Benchmark for EuF3 (Pnma)

Density: calculated: DFT (r2SCAN) 6.82 g/cm³; DFT-PBEsol 6.913 g/cm³ | expt.: 6.78 g/cm³ (293 K)